At the ωB97M-V//ωB97X-D3(BJ) level, the gas-phase dissociation GeH(OH)3⁻ → Ge(OH)3⁻ + H (remark: not checked against measurements; the ion is at best metastable) shows a dissociation energy at 0 K of 0.64 eV.

According to r2SCAN+rVV10, P42/nmc tetragonal HfO2 containing 6.25% titanium on the metal sites (-2% biaxial strain relative to the polar phase's (111) plane, lowest-energy orientation for this phase, one Hf30Ti2O64 SQS cell) (remark: this method missed its lab check; the tetragonal cell is distorted, and is tetragonal only on average) has a mean static permittivity (at fixed strain) of 23.4, a static permittivity normal to the film (at fixed strain, with its fourfold axis at about 55° to the film's normal) of 17.6, a lowest principal static permittivity (at fixed strain) of 15.9, a middle principal static permittivity (at fixed strain) of 20.6 and a highest principal static permittivity (at fixed strain) of 33.6.

At the HSE06-D3(BJ)//r2SCAN+rVV10 level, the reaction O-H* + HfCp2Me2 → O-Hf(C5H5)Me2* + CpH (HfCp2Me2 = bis(cyclopentadienyl)dimethylhafnium) at a full inhibitor layer of (dimethylamino)trimethylsilane (bound by SiMe3(NMe2) + H* → SiC3H9* + C2H7N; 2.5 per nm²) on amorphous HfO2 with 6.7 OH per nm² (1.19 nm² cell) (remark: not checked against measurements; one patch of a glass that a learned potential made) shows a reaction energy (from the separated reactants to the adsorbed products) of 0.72 eV and a reaction energy (from the separated reactants to the separated products) of 1.05 eV.

At the ωB97M-V/SMD//B3LYP-D4 level, the intermediate in the aqueous cleavage of the Si-O bond of Si(OH)3-OPO(OH)2 (a cluster model of phosphosilicate glass) by HF2⁻ (3 further explicit waters, etchant at 1 mol/L, associative path; at this point: adduct) shows a Si-O Wiberg bond order (bond to the leaving group) of 0.48, an intrinsic atomic orbital charge on the central Si of 1.92 e, an intrinsic atomic orbital charge on the leaving O of -0.98 e and a Si-F Wiberg bond order (new bond) of 0.49.

At the r²SCAN level, an O atom (bonded to 3 Ga; 2.73 Å from the defect) at an O vacancy holding one H (charge -1; as H on metal; the missing O was bonded to 2 Ga and 2 Zn; nearest metals Ga at 1.4 Å, Ga at 1.7 Å, Ga at 2.1 Å, Ga at 3.0 Å and Ga at 3.6 Å) in amorphous Ga-Zn oxide (Ga:Zn = 5:1) (remark: not checked against measurements; a learned potential made the glass; metals trap two of the electrons, and in HSE06 such forms are almost never as stable as charge +1; without the cell's charged background, about 0.2 eV higher per unit of positive charge; with the core hole its sign may differ) shows an initial-state O 1s binding-energy shift (relative to its element's mean in the defect-free film) of -0.10 eV and an initial-state O 1s binding-energy shift (relative to the same atom without the defect) of 0.10 eV.

According to PBE0-D3(BJ)/SMD//B3LYP-D4 with no outer waters, the complexation of aqueous [Si(OH)4] by C3H4O4 to form [Si(C3H3O4)(OH)3] with loss of H2O (ligand, in any protonation state: malonate) (remark: not checked against measurements, and ωB97M-V/SMD's mean absolute error on binding constants is 8.1 log units) has a log10 of the equilibrium constant at 25 °C of -4.5.

According to rev-vdW-DF2, RuO(OH)* → RuO2* + H* on Ru(10-15) (remark: this method puts whole depositions too far uphill) has a reaction energy (each species adsorbed separately) of -0.27 eV.

At the transition-state theory on rev-vdW-DF2//r2SCAN+rVV10 (no better than guessing on published processes) level, the initial uptake of tricarbonyl(trimethylenemethane)ruthenium after the inhibitor aniline (100 Pa; a full layer wherever it stays) on bare NiSi(010), in the setting Pnma, whose b is the shortest axis versus amorphous SiO2 with 4.1 OH per nm² (precursor gas at 10 Pa) (remark: this method missed its lab check on sticking probabilities; first steps on ideal surfaces, not a film's selectivity; one patch of a glass that a learned potential made; the limits are for a further step that takes 1 s or no time; the reference surface relaxed to a lower form; the slab has a lower form; this approach missed its lab check on selectivity; uptake on NiSi(010) is rough) shows a lower limit of log10 of the uptake rate on NiSi(010) over that on SiO2 (150 °C) of -16.5, a lower limit of log10 of the uptake rate on NiSi(010) over that on SiO2 (250 °C) of -16.3, a lower limit of log10 of the uptake rate on NiSi(010) over that on SiO2 (350 °C) of -15.9, a upper limit of log10 of the uptake rate on NiSi(010) over that on SiO2 (150 °C) of -5.6, a upper limit of log10 of the uptake rate on NiSi(010) over that on SiO2 (250 °C) of -2.5 and a upper limit of log10 of the uptake rate on NiSi(010) over that on SiO2 (350 °C) of -0.3.

According to optB88-vdW//r2SCAN+rVV10, the reaction Et2S → C4H9S* + H* (by C-H scission; Et2S = diethyl sulfide) on bare tungsten(110) (lateral cell area: 1.13 nm²) (remark: not checked against measurements) has a reaction energy (from the separated reactants to the adsorbed products, with the surface annealed) of -2.55 eV.

According to GGA-PBEsol, LaRuSi3 (I4mm) (r2SCAN structure) has a ballistic conductance per area (across the (001) plane) of 0.531 ×10¹⁵ S/m², a ballistic conductance per area (across the (100) plane) of 0.392 ×10¹⁵ S/m², a ballistic conductance per area (across the (110) plane) of 0.378 ×10¹⁵ S/m², a ballistic conductance per area (across the (101) plane) of 0.420 ×10¹⁵ S/m² and a ballistic conductance per area (across the (111) plane) of 0.396 ×10¹⁵ S/m².

According to LAK on r2SCAN geometries, SnO2 (P42/mnm) with Nb on 3.12% of the Sn sites (8.6×10²⁰ cm⁻³) (periodic array of neutral dopants, at the undoped r2SCAN lattice, no spin-orbit coupling) (remark: not checked against measurements; dopant states pin the Fermi level, so the carrier count is an estimate) has a Fermi level above the conduction band edge (undoped host with as many electrons in rigid bands) of 0.545 eV and a density of states at the Fermi level (undoped host with as many electrons in rigid bands) of 8.1e+20 per eV per cm³.

At the r2SCAN-D4//ωB97X-D3(BJ) level, the gas-phase silylation Ti(CH3)Cl3 + Si2H6 → Ti(SiH3)(CH3)Cl2 + SiH3Cl (remark: not checked against measurements) shows an activation enthalpy at 298 K (from separated reactants, singlet path) of 170.3 kJ/mol.

According to transition-state theory on ωB97M-V//r2SCAN+rVV10, the reaction C-H* + RuO4 → C-(RuO4·H)* at a full inhibitor layer of acetic acid (bound by AcOH + OH* → C2H3O2* + H2O; 0.7 per nm²) on methylated amorphous SiO2 (a model of SiOCH), with 2.8 Si-CH3 and 1.4 OH per nm² (1.45 nm² cell, gas at 10 Pa) (remark: not checked against measurements; its electronic state is in doubt; one patch of a glass that a learned potential made; the slab may have a lower form; with estimated vibrations) has a Arrhenius activation energy of the reaction from the adsorbed state (250 °C) of 1.26 eV, a log10 of the rate constant of the reaction from the adsorbed state in s⁻¹ (250 °C) of -0.3, a log10 of the reverse rate constant in s⁻¹ (250 °C) of -13.4 and a log10 of the forward rate per site in s⁻¹, ignoring the reverse reaction (250 °C) of -6.8.

At the r²SCAN level, an O atom (bonded to 3 In and 1 Ga; 3.17 Å from the defect) at interstitial H (charge +1; as a hydroxyl; nearest metals In at 2.7 Å, In at 2.8 Å, In at 2.8 Å, In at 3.0 Å and In at 3.0 Å) in amorphous In-Ga oxide (In:Ga = 3:1) (remark: not checked against measurements; a learned potential made the glass; includes a lasting rearrangement of the glass; without the cell's charged background, about 0.2 eV higher per unit of positive charge; with the core hole its sign may differ) shows an initial-state O 1s binding-energy shift (relative to its element's mean in the defect-free film) of -0.06 eV and an initial-state O 1s binding-energy shift (relative to the same atom without the defect) of 0.18 eV.

According to r²SCAN, N on O's site in amorphous In-Ga-Zn oxide (In:Ga:Zn = 1:3:2) (at an O site originally bonded to Ga at 1.82 Å, Ga at 1.88 Å, Zn at 1.94 Å) (remark: a learned potential made the glass; not checked against measurements, and a related check on crystals missed; one site in one model) has a reaction energy of filling the O vacancy (negative if favourable) (from ½N2, charge 0 when empty and -1 when filled, Fermi level at the conduction band minimum) of 0.00 eV and a reaction energy of filling the O vacancy (negative if favourable) (from ½N2, charge +2 when empty and -1 when filled, Fermi level at the conduction band minimum) of -0.66 eV.

According to r²SCAN, an In atom (bonded to 6 O; to 5 O without the defect; 3.03 Å from the defect) at interstitial H (charge -1; as a hydroxyl; nearest metals In at 2.4 Å, In at 2.6 Å, In at 2.6 Å, Ga at 2.7 Å and In at 3.0 Å) in amorphous InGaZnO_x (In/Ga/Zn molar ratio 5/1/3) (remark: such values missed their lab check, which had only other elements; a learned potential made the glass; the structure isn't a minimum in HSE06; it may ionize in a larger cell; metals trap two of the electrons, and in HSE06 such forms are almost never as stable as charge +1) has a quadrupole coupling C_Q of ¹¹⁵In of 348 MHz and a field-gradient asymmetry η of 0.43.

According to r²SCAN, diffusion of the Ti self-interstitial along the coincidence interface of C54 TiSi2(001) with bcc Ta(110) (matched at 6:15 surface cells, rotated by 10.7°, Ta strained by 1.6% and 0.2%, with a the shortest axis and c the longest) (remark: this method missed its lab check; an idealized interface) has a segregation energy from the same defect in bulk TiSi2 (negative if bound) of -3.15 eV.

At the scalar-relativistic MP2 level, an isolated neutral N–Lu atom pair (lowest-energy electronic solution found, vs. two non-interacting atoms) (remark: not checked against measurements; less sure, as one determinant describes the pair poorly) shows an interaction energy (1 Å apart) of 39.65 eV, an interaction energy (1.1 Å apart) of 21.63 eV, an interaction energy (1.2 Å apart) of 11.08 eV and an interaction energy (1.4 Å apart) of 0.686 eV.

According to HSE06 on r2SCAN geometries, an O atom (neighbours Ga at 1.89 Å (which has 5 O), Ga at 1.93 Å (5 O), In at 2.33 Å (4 O), In at 2.35 Å (6 O); 3.44 Å from the defect) at an O vacancy (charge +1; the missing O was bonded to 4 In; nearest metals In at 2.2 Å, In at 2.2 Å, In at 2.3 Å, In at 2.3 Å and Ga at 3.8 Å) in amorphous InGaZnO_x (In/Ga/Zn molar ratio 3/1/1) (remark: a learned potential made the glass; it may ionize in a larger cell; this form is never the stable one in HSE06) has a net s spin on the atom (in its PAW sphere) of 0.005 electrons and a net p spin on the atom (in its PAW sphere) of 0.032 electrons.

At the transition-state theory on ωB97M-V//r2SCAN+rVV10 level, the reaction Mo(CO)6 → Mo(CO)5* + CO at a full inhibitor layer of ethanethiol (bound by EtSH + OH* → C2H5S* + H2O; 4.5 per nm²) on amorphous Al2O3 with 7.2 OH/nm² (surface cell area 1.11 nm², p = 10 Pa) (remark: not checked against measurements; from a constrained structure, not a true saddle; one patch of a glass that a learned potential made; the slab has a lower form; with estimated vibrations) shows a log10 of the net rate per site in s⁻¹, ignoring competing reactions (150 °C) of -27.2, a log10 of the net rate per site in s⁻¹, ignoring competing reactions (250 °C) of -21.9 and a log10 of the net rate per site in s⁻¹, ignoring competing reactions (350 °C) of -18.4.

At the rev-vdW-DF2//r2SCAN+rVV10 level, the reaction Ga (adatom) + Al (top layer) → Ga (top layer) + Al (adatom) (an adatom's exchange into the top layer) on unpassivated clean AlN(10-10) surface (1.23 nm² slab cell) (remark: not checked against measurements) shows an activation barrier of 2.42 eV and a reverse barrier of 0.67 eV.

At the harmonic transition-state theory on r2SCAN+rVV10//rev-vdW-DF2 level, Al(C2H5)2(a) → Al(C2H5)(a) + C2H5(a), Al3Sc(111), Al/Sc termination (remark: the same calculation in rev-vdW-DF2 missed its lab check on barriers) shows a log10 of the forward rate constant in s⁻¹ (200 °C) of 4.6, a log10 of the forward rate constant in s⁻¹ (300 °C) of 5.9, a log10 of the forward rate constant in s⁻¹ (400 °C) of 6.8 and a log10 of the backward rate constant in s⁻¹ (300 °C, per site at unit coverages) of 5.4.

At the GGA-PBEsol level, substitutional platinum on the aluminum site in intermetallic NiAl (Pm-3m) (remark: not checked against measurements) shows a formation energy relative to that of Pt's most stable site (extreme Ni-rich limit, where a native defect costs no energy) of 0.00 eV, a formation energy relative to that of Pt's most stable site (extreme Al-rich limit, where a native defect costs no energy) of 1.97 eV and a formation energy relative to that of Pt's most stable site (chemical potentials midway between their two extremes) of 0.97 eV.

At the HSE06 on r2SCAN+rVV10 geometries level, NaCl-type AlN with 8.33% Mg and 8.33% Zr substitution on the cation sublattice (fully relaxed, single Al40Mg4Zr4N48 SQS) (remark: this method missed its lab check) shows a theoretical band gap (counting any defect levels) of 3.04 eV.